Computed values

NaPaO3 (Pm-3m) by HSE => calculated E_g 4.69 eV
LuCuS2 (P3m1) by DD-r²SCANH with spin-orbit coupling => calculated E_g 2.64 eV